Relaxed structures from a DFT study of the reaction N-H* + ZrCp(NMe2)3 → N-Zr(C5H5)(NMe2)2* + HNMe2 (first ligand exchange) on Si(100)-(2×1), with one NH2 and one H on each dimer, and every NH2 on the same side of the row

They can include metastable forms, forms that only their symmetry keeps from distorting, and reference structures, such as a clean host or a free molecule. Many lattices were held, and may come from another functional. Learned potentials proposed many of the starting structures, and made any amorphous part.

A slab (9 C, 44 H, 6 N, 56 Si and 1 Zr atoms), relaxed in r2SCAN+rVV10 with the first 32 atoms held:
116
Lattice="10.8715 0 0 0 10.8715 0 0 0 30" pbc="T T F"
H 0.806 0.806 6.005
H 6.239 0.804 6
H 1.912 1.912 6.005
H 7.35 1.914 6
H 3.524 3.524 6.005
H 8.957 3.522 6
H 4.63 4.63 6.005
H 10.068 4.632 6
H 0.804 6.239 6
H 6.242 6.242 6.005
H 7.348 7.348 6.005
H 1.914 7.35 6
H 3.522 8.957 6
H 8.959 8.959 6.005
H 4.632 10.068 6
H 10.066 10.066 6.005
Si 0 0 6.928
Si 5.436 0 6.928
Si 2.718 2.718 6.928
Si 8.154 2.718 6.928
Si 0 5.436 6.928
Si 5.436 5.436 6.928
Si 2.718 8.154 6.928
Si 8.154 8.154 6.928
Si 4.077 1.359 8.287
Si 9.513 1.359 8.287
Si 1.359 4.077 8.287
Si 6.795 4.077 8.287
Si 4.077 6.795 8.287
Si 9.513 6.795 8.287
Si 1.359 9.513 8.287
Si 6.795 9.513 8.287
Si 8.13 0.021 9.642
Si 5.457 2.695 9.64
Si 10.85 2.742 9.643
Si 8.179 5.413 9.641
Si 2.694 5.46 9.642
Si 0.022 8.129 9.641
Si 5.411 8.179 9.643
Si 2.74 10.851 9.642
Si 1.363 1.362 10.919
Si 4.073 4.074 10.914
Si 6.797 6.797 10.912
Si 9.512 9.509 10.916
Si 6.794 1.358 11.077
Si 9.517 4.081 11.081
Si 1.357 6.794 11.082
Si 4.071 9.513 11.083
Si 2.718 2.722 12.242
Si 5.442 5.431 12.219
Si 8.161 8.144 12.236
Si 0.008 10.864 12.226
Si 8.165 2.709 12.467
Si 0.015 5.427 12.489
Si 2.715 8.15 12.484
Si 5.434 10.87 12.478
Si 9.6 1.279 13.704
Si 4.004 1.433 13.726
Si 1.444 3.996 13.748
Si 6.73 4.145 13.697
Si 4.155 6.71 13.708
Si 9.448 6.862 13.727
Si 6.862 9.427 13.715
Si 1.28 9.585 13.732
Si 2.204 0.513 14.941
Si 4.944 3.23 14.923
Si 7.633 5.945 14.91
Si 10.342 8.677 14.942
Si 8.62 10.393 14.943
Si 0.484 2.217 14.992
Si 3.235 4.954 14.985
Si 5.913 7.659 14.953
H 2.604 0.112 16.327
H 5.395 2.83 16.292
H 7.99 5.552 16.313
H 10.719 8.293 16.342
H 10.055 3.286 16.517
N 5.371 8.151 16.529
H 7.096 0.248 16.59
N 10.86 2.658 16.59
N 2.944 5.526 16.608
N 8.06 10.808 16.55
H 2.413 6.389 16.662
H 8.634 0.613 17.045
H 4.835 7.46 17.044
H 6.055 8.589 17.134
H 2.564 4.859 17.286
H 3.3 2.128 17.711
H 10.606 10.42 17.683
H 0.159 5.046 18.131
H 4.25 3.534 18.19
H 9.294 5.377 18.165
C 3.493 2.818 18.543
C 0.004 0.021 18.618
Zr 0.451 2.533 18.637
H 2.23 10.782 18.591
C 10.147 5.072 18.789
N 2.278 3.494 18.955
C 1.323 0.205 19.102
H 3.948 2.235 19.365
N 9.922 3.777 19.422
H 8.904 0.561 19.501
H 10.329 5.862 19.533
C 9.984 0.552 19.576
H 7.864 4.099 19.738
H 3.246 5.228 19.682
C 2.549 4.442 20.016
C 8.769 3.8 20.288
C 1.245 0.836 20.367
H 1.628 4.927 20.351
C 10.753 1.056 20.657
H 8.591 2.814 20.719
H 3.01 3.955 20.894
H 2.084 1.124 20.986
H 8.898 4.519 21.113
H 10.366 1.538 21.545

A slab (9 C, 44 H, 6 N, 56 Si and 1 Zr atoms), relaxed in r2SCAN+rVV10 with the first 32 atoms held:
116
Lattice="10.8715 0 0 0 10.8715 0 0 0 30" pbc="T T F"
H 0.806 0.806 6.005
H 6.239 0.804 6
H 1.912 1.912 6.005
H 7.35 1.914 6
H 3.524 3.524 6.005
H 8.957 3.522 6
H 4.63 4.63 6.005
H 10.068 4.632 6
H 0.804 6.239 6
H 6.242 6.242 6.005
H 7.348 7.348 6.005
H 1.914 7.35 6
H 3.522 8.957 6
H 8.959 8.959 6.005
H 4.632 10.068 6
H 10.066 10.066 6.005
Si 0 0 6.928
Si 5.436 0 6.928
Si 2.718 2.718 6.928
Si 8.154 2.718 6.928
Si 0 5.436 6.928
Si 5.436 5.436 6.928
Si 2.718 8.154 6.928
Si 8.154 8.154 6.928
Si 4.077 1.359 8.287
Si 9.513 1.359 8.287
Si 1.359 4.077 8.287
Si 6.795 4.077 8.287
Si 4.077 6.795 8.287
Si 9.513 6.795 8.287
Si 1.359 9.513 8.287
Si 6.795 9.513 8.287
Si 8.131 0.023 9.644
Si 5.458 2.695 9.642
Si 10.85 2.739 9.644
Si 8.179 5.411 9.639
Si 2.694 5.459 9.644
Si 0.024 8.128 9.642
Si 5.409 8.181 9.64
Si 2.738 10.852 9.641
Si 1.361 1.36 10.923
Si 4.072 4.072 10.917
Si 6.795 6.795 10.904
Si 9.517 9.512 10.916
Si 6.795 1.362 11.081
Si 9.516 4.077 11.08
Si 1.357 6.793 11.085
Si 4.07 9.516 11.079
Si 2.717 2.718 12.245
Si 5.442 5.433 12.218
Si 8.159 8.142 12.221
Si 0.01 10.863 12.238
Si 5.431 0.003 12.475
Si 8.165 2.714 12.479
Si 0.011 5.419 12.486
Si 2.719 8.152 12.481
Si 9.608 1.286 13.72
Si 4.005 1.436 13.733
Si 1.442 3.993 13.749
Si 6.723 4.151 13.707
Si 4.167 6.721 13.705
Si 9.443 6.862 13.711
Si 6.871 9.435 13.695
Si 1.287 9.579 13.74
Si 4.938 3.236 14.936
Si 7.637 5.95 14.918
Si 5.944 7.672 14.949
Si 10.337 8.665 14.925
Si 8.619 10.399 14.934
Si 2.215 0.507 14.957
Si 0.495 2.218 15.015
Si 3.227 4.97 14.97
H 2.63 0.107 16.341
H 5.394 2.834 16.3
H 8.008 5.573 16.321
H 10.694 8.244 16.317
N 8.034 0.085 16.472
H 9.967 3.184 16.509
N 10.825 2.64 16.611
N 2.876 5.588 16.568
H 2.442 6.505 16.569
N 5.621 8.199 16.585
H 5.1 9.066 16.66
H 8.645 0.693 17.003
H 7.583 10.278 17.075
H 2.364 4.987 17.21
H 5.185 7.506 17.185
H 10.6 10.647 17.531
H 3.004 2.219 17.553
H 3.977 3.667 17.861
H 1.132 9.632 17.859
H 8.939 4.674 18.169
C 3.37 2.89 18.343
C 0.41 10.322 18.324
Zr 0.493 2.528 18.646
H 8.186 2.16 18.735
N 1.086 0.577 18.927
H 4.041 2.296 18.985
C 9.303 4.072 18.991
N 2.271 3.472 19.104
H 10.697 9.737 19.056
C 8.915 2.742 19.285
H 2.831 10.38 19.449
H 3.324 5.239 19.583
C 2.052 0.138 19.911
C 10.258 4.47 19.947
H 10.758 5.428 19.978
C 2.784 4.414 20.074
H 2.544 0.993 20.383
C 9.623 2.322 20.44
H 1.981 4.842 20.674
H 1.581 10.408 20.707
C 10.462 3.389 20.843
H 3.498 3.929 20.759
H 9.546 1.356 20.919
H 0.272 3.375 21.683

A slab (9 C, 44 H, 6 N, 56 Si and 1 Zr atoms), relaxed in r2SCAN+rVV10 with the first 32 atoms held:
116
Lattice="10.8715 0 0 0 10.8715 0 0 0 30" pbc="T T F"
H 0.806 0.806 6.006
H 6.239 0.804 6
H 1.912 1.912 6.006
H 7.35 1.914 6
H 3.524 3.524 6.006
H 8.957 3.522 6
H 4.63 4.63 6.006
H 10.068 4.632 6
H 0.804 6.239 6
H 6.242 6.242 6.006
H 7.348 7.348 6.006
H 1.914 7.35 6
H 3.522 8.957 6
H 8.959 8.959 6.006
H 4.632 10.068 6
H 10.066 10.066 6.006
Si 0 0 6.928
Si 5.436 0 6.928
Si 2.718 2.718 6.928
Si 8.154 2.718 6.928
Si 0 5.436 6.928
Si 5.436 5.436 6.928
Si 2.718 8.154 6.928
Si 8.154 8.154 6.928
Si 4.077 1.359 8.287
Si 9.513 1.359 8.287
Si 1.359 4.077 8.287
Si 6.795 4.077 8.287
Si 4.077 6.795 8.287
Si 9.513 6.795 8.287
Si 1.359 9.513 8.287
Si 6.795 9.513 8.287
Si 8.135 0.025 9.644
Si 5.463 2.696 9.642
Si 10.846 2.74 9.645
Si 8.179 5.407 9.64
Si 2.696 5.46 9.642
Si 0.024 8.134 9.644
Si 5.413 8.175 9.641
Si 2.735 10.851 9.641
Si 1.35 1.355 10.922
Si 4.081 4.08 10.913
Si 6.795 6.786 10.909
Si 9.521 9.521 10.923
Si 6.808 1.369 11.083
Si 9.508 4.072 11.086
Si 1.356 6.792 11.081
Si 4.073 9.513 11.072
Si 2.72 2.717 12.218
Si 5.445 5.428 12.238
Si 8.166 8.137 12.213
Si 10.869 0.006 12.265
Si 5.444 0 12.455
Si 8.169 2.712 12.509
Si 0.005 5.42 12.48
Si 2.72 8.15 12.472
Si 4.016 1.435 13.691
Si 1.443 3.986 13.717
Si 6.725 4.149 13.745
Si 4.162 6.731 13.712
Si 9.445 6.863 13.715
Si 6.881 9.435 13.674
Si 1.292 9.573 13.731
Si 9.609 1.297 13.785
Si 2.244 0.5 14.913
Si 4.908 3.226 14.93
Si 3.225 4.955 14.94
Si 7.636 5.968 14.935
Si 5.946 7.689 14.942
Si 10.345 8.668 14.928
Si 0.544 2.229 15.036
Si 8.608 10.383 14.957
H 2.729 0.095 16.27
H 5.231 2.839 16.339
H 8.01 5.639 16.346
H 10.711 8.262 16.326
N 7.946 10.816 16.493
N 0.217 2.769 16.649
H 0.083 3.782 16.62
N 2.913 5.465 16.583
N 5.633 8.239 16.577
H 5.05 9.068 16.637
H 2.395 6.33 16.686
H 7.412 10.104 16.979
H 8.435 0.557 17.139
H 7.363 2.878 17.225
H 2.5 4.767 17.192
H 5.249 7.536 17.2
H 0.731 10.369 17.267
H 8.756 3.887 17.632
C 7.976 3.245 18.062
C 0.679 10.763 18.273
H 2.607 0.994 18.475
Zr 10.594 2.244 18.637
H 7.344 3.89 18.691
H 6.792 0.988 18.787
N 8.556 2.15 18.83
C 1.671 0.675 18.916
H 9.573 10.034 18.969
H 2.24 3.724 19.201
C 10.483 10.581 19.176
H 1.751 5.418 19.389
C 7.531 1.385 19.5
N 0.19 4.003 19.607
C 1.575 4.395 19.759
H 10.256 5.914 20.018
H 7.964 0.548 20.051
C 1.211 0.976 20.22
H 6.979 2.012 20.217
H 9.146 4.55 20.266
C 10.804 0.387 20.377
C 10.186 4.871 20.366
H 1.898 4.373 20.814
H 1.736 1.564 20.961
H 10.182 0.451 21.261
H 10.439 4.87 21.439

A slab (9 C, 44 H, 6 N, 56 Si and 1 Zr atoms), relaxed in r2SCAN+rVV10 with the first 32 atoms held:
116
Lattice="10.8715 0 0 0 10.8715 0 0 0 30" pbc="T T F"
H 0.806 0.806 6.006
H 6.239 0.804 6
H 1.912 1.912 6.006
H 7.35 1.914 6
H 3.524 3.524 6.006
H 8.957 3.522 6
H 4.63 4.63 6.006
H 10.068 4.632 6
H 0.804 6.239 6
H 6.242 6.242 6.006
H 7.348 7.348 6.006
H 1.914 7.35 6
H 3.522 8.957 6
H 8.959 8.959 6.006
H 4.632 10.068 6
H 10.066 10.066 6.006
Si 0 0 6.928
Si 5.436 0 6.928
Si 2.718 2.718 6.928
Si 8.154 2.718 6.928
Si 0 5.436 6.928
Si 5.436 5.436 6.928
Si 2.718 8.154 6.928
Si 8.154 8.154 6.928
Si 4.077 1.359 8.287
Si 9.513 1.359 8.287
Si 1.359 4.077 8.287
Si 6.795 4.077 8.287
Si 4.077 6.795 8.287
Si 9.513 6.795 8.287
Si 1.359 9.513 8.287
Si 6.795 9.513 8.287
Si 8.131 0.026 9.645
Si 5.464 2.693 9.639
Si 10.848 2.738 9.642
Si 8.176 5.41 9.642
Si 2.696 5.461 9.643
Si 0.02 8.137 9.641
Si 5.411 8.176 9.641
Si 2.738 10.849 9.644
Si 1.351 1.353 10.923
Si 4.085 4.076 10.909
Si 6.793 6.793 10.913
Si 9.515 9.52 10.922
Si 6.797 1.364 11.087
Si 9.506 4.066 11.08
Si 1.356 6.802 11.076
Si 4.079 9.515 11.08
Si 2.734 2.707 12.215
Si 5.448 5.424 12.234
Si 8.152 8.153 12.223
Si 10.867 0 12.26
Si 8.166 2.702 12.501
Si 10.87 5.43 12.46
Si 2.718 8.159 12.477
Si 5.448 10.863 12.48
Si 4.01 1.427 13.713
Si 1.446 4.002 13.68
Si 6.729 4.141 13.737
Si 4.147 6.714 13.701
Si 9.436 6.862 13.697
Si 6.887 9.435 13.724
Si 1.292 9.585 13.741
Si 9.582 1.265 13.773
Si 2.207 0.532 14.94
Si 4.906 3.236 14.917
Si 3.194 4.953 14.939
Si 7.641 5.962 14.928
Si 5.913 7.651 14.941
Si 10.367 8.632 14.926
Si 0.504 2.266 14.953
Si 8.649 10.34 15.035
H 2.617 0.166 16.336
H 5.24 2.86 16.328
H 8.035 5.625 16.335
H 10.758 8.159 16.287
N 0.183 2.933 16.538
H 10.795 3.913 16.516
N 2.672 5.476 16.51
N 5.361 7.963 16.573
H 4.497 8.49 16.645
H 7.116 10.831 16.632
N 8.128 10.681 16.653
H 3.344 6.012 17.048
H 10.403 2.446 17.15
H 2.226 4.779 17.095
H 7.84 3.483 17.249
H 6.041 8.373 17.203
H 0.542 10.153 17.262
H 6.919 2.063 17.756
C 7.56 2.876 18.124
C 0.164 10.251 18.27
Zr 8.68 0.313 18.632
H 9.977 8.314 18.585
H 9.777 4.187 18.725
N 8.724 2.354 18.827
H 6.932 3.497 18.781
H 0.869 1.4 18.856
C 10.281 9.277 18.974
C 0.344 0.491 19.118
H 7.218 8.669 19.114
H 5.538 9.131 19.444
C 9.477 3.416 19.452
N 6.959 10.689 19.651
C 6.583 9.295 19.754
H 10.38 3.028 19.926
H 8.877 3.923 20.223
C 10.567 0.214 20.347
H 5.096 0.595 20.279
C 10 9.791 20.263
C 6.167 0.647 20.534
H 6.481 1.69 20.465
H 6.679 8.913 20.784
H 9.434 9.293 21.038
H 10.506 0.876 21.201
H 6.265 0.331 21.586
